Computed values

| Formula | System | Functional | Remark | Core-level Co 2p3/2 binding-energy shift (relative to Co bonded to 7 C in gaseous CoCp(CO)2, after adding the adsorbate-free surface's work function) [eV] |
|---|---|---|---|---|
| clean NiSi(010) (Pnma setting, b the shortest axis) | Co atom (bonded to 4 C, and to 2 Si and 2 Ni of the surface) of intact adsorbed CoCp(CO)2, at a coverage of 0.89/nm² | RPBE ΔSCF on r2SCAN+rVV10 geometries | not checked against measurements; the thin slab distorts; the surface is metastable, as it has a lower form; partly dissociated, with a bond stretched by over 18%; a bond of the surface opens; less sure for a transition metal in a compound | -2.96 |